Simulation summary

Within PBEsol, As2 Ba2 Cu1 Li1 (space group P-6m2) is found to have a calculated direct band gap of 0.474 eV.